Calculated properties

CaAcRh4 (F-43m, cubic)
functional: linear response in PBEsol
electron-phonon mass enhancement parameter λ: 0.49

Ca2TaON2 (P-3m1, trigonal)
functional: r2SCAN+rVV10
ratio of the second-largest to the largest principal plasma energy: 1

TaW4 (I4/m)
functional: time-dependent LDA
TDDFT principal electron energy-loss peak position: 24.9 eV

Rb5Sb4 (C2/m, monoclinic)
functional: r2SCAN+rVV10, for the best-conducting or the mean polarisation
interband onset energy (interband ε₂ = 1, best-conducting or average polarisation): 0.44 eV
lowest plasmon energy for the most conductive or the average polarisation: 0.89 eV

K2ZnSnSe4 (I-42m, tetragonal)
functional: r2SCAN
r2SCAN electronic dielectric constant: 5.27

Li2Cd2Al (R-3m, rhombohedral), compare: elements
functional: PBEsol
PBEsol equilibrium volume: 17.41 Å³/atom
E_f (PBEsol): -0.196 eV/atom

Ti2NH (P3m1, trigonal)
functional: isotropic Eliashberg theory in PBEsol
isotropic Eliashberg Tc: 0.0 K

Os2AgAu2Al3 (P4/mmm)
functional: PBEsol
phonon-limited electrical resistivity at 300 K in the lowest-resistivity direction: 9.74 μΩ·cm
ρ_max/ρ_min over crystal directions: 2.29
resistivity due to phonon scattering at 77 K, calculated with Ziman's formula: 2.09 μΩ·cm
temperature coefficient of the phonon-limited resistivity at 300 K: 0.36 % per K
electron momentum relaxation time at 300 K (Drude model): 12.8 fs
ħω_p (PBEsol): 5.66 eV